Calculated properties

Formula & Method & Result \\
\hline
Si jump around site 16 (Si-O-Si bond angles of 140° and 162°) along O-Si⁴⁺-O in Si(001)/SiO$_{2}$ interface model A & HSE06 (CP2K, on relaxed structures) & E$_{f}$ (relative to the atom in c-Si) 2.72 eV; reaction energy ΔE for the diffusion step 1.14 eV \\
P for Si in plane 2 (site 4, with 1 Ni, 2 Ge and 2 Si as neighbours) at a contact of amorphous Ni0.50(Si,Ge)0.50 on Si0.5Ge0.5, sample 4 & a tunnelling model on HSE06 (our DFT code, unrelaxed) & log10 of the specific contact resistivity in Ω·cm² -9.07 \\
O hopping along Ge(for Si⁴⁺)-CH2(for O)-Si⁴⁺ in amorphous SiO2, model G (across 21: Si-O-Si 130°) & hybrid DFT (HSE06) & reaction energy ΔE for the diffusion step -0.991 eV; hopping barrier 2.49 eV \\
O/Rh(111) (5 L O$_{2}$ at 300 K) & kinetic Monte Carlo on BEEF-vdW (VASP, hop ceiling: 5) & oxygen coverage θ$_{O}$ 0.33 ML \\
Ga-on-Si defect in atomic layer 5 (site 1, next to 4 Si atoms) of the Si/amorphous Ti$_{0.50}$Si$_{0.50}$ junction, sample 1 & r²SCAN (VASP, relaxed) & segregation energy ΔE$_{seg}$ vs. bulk -0.556 eV; ΔΦ$_{Bn}$ 0.823 eV; volume expansion caused by the dopant 0.238 Å³ \\
substitutional P on Ge site 4 of plane 4, with 3 Ge and 1 Si nearest neighbors, in sample 4 of an amorphous Ti$_{0.50}$(Si,Ge)0.50 contact to Si$_{0.5}$Ge$_{0.5}$ & r²SCAN (VASP, relaxed) & segregation energy ΔE$_{seg}$ vs. bulk -0.285 eV; ΔΦ$_{Bn}$ -0.473 eV; volume expansion caused by the dopant 5.37 Å³ \\
Σ5(310) grain boundary in Co, second form, with H in hole 1 and Si in hole 2 and Si in hole 3 and F for its roomy atom & DFT (r2SCAN) & energy of segregation per defect -0.715 eV; γ$_{GB}$ -0.617 J/m^2; excess free volume 2.32 angstrom; specific resistance γ$_{R}$ 1.863 fΩ m² \\
Σ13(320) grain boundary in molybdenum with sulfur replacing the host atoms at the expanded site and the compressed site & r²SCAN (our DFT code, on a learned potential's structure) & specific resistance γ$_{R}$ 1.021 fΩ m² \\
Σ11(113) Cu GB co-doped with Si at the small-volume substitutional site and B at interstitial position 1 & r²SCAN (our DFT code, relaxing) & energy of segregation per defect -0.228 eV; γ$_{GB}$ -0.33 J/m^2; excess free volume 1.68 angstrom; specific resistance γ$_{R}$ 0.9088 fΩ m² \\
B for Si in plane 1 (site 1, with 4 Si as neighbours) at a contact of amorphous Zr0.50Si0.50 on Si, sample 3 & a tunnelling model on r²SCAN (VASP, relaxed) & log10 of the specific contact resistivity in Ω·cm² -8.84 \\
chemisorbed O on 1 ML of Pt on Re-covered Ta(110) & PET-MAD (a learned potential) & ΔE$_{ads}$(O, θ = 1/4 ML) -1.93 eV; adsorption energy E$_{ads}$ of the O added between 1/4 and 1/2 ML -1.13 eV; E$_{ads}$(O) from 1/2 to 1 ML -0.215 eV; perpendicular O vibrational frequency at 1/4 ML 399 cm^-1 \\
substitutional arsenic impurity at the amorphous-Ti$_{0.50}$Si$_{0.50}$-on-Si contact (sample 11, atomic plane 1, Si site 1, first shell of 3 Ti and 3 Si) & r²SCAN (VASP, relaxed) & segregation energy ΔE$_{seg}$ vs. bulk -0.848 eV; ΔΦ$_{Bn}$ -0.00764 eV; volume expansion caused by the dopant 0.168 Å³ \\